compound  symmetry  theory  result
Ca$_{2}$VO$_{4}$  No. 14  r²SCAN+U  incompressibility 101 GPa
Lu3Ni6Si2  Im-3m  DFT-r2SCAN  shear modulus 83 GPa; Young's modulus of elasticity 208 GPa
BiZrO$_{3}$F(010)  No. 2  r²SCAN+rVV10  surface energy per unit area 0.6 J m-2
Nb$_{3}$Tc$_{2}$  No. 139  DFT-r2SCAN  ΔE$_{f}$ -0.4 eV per atom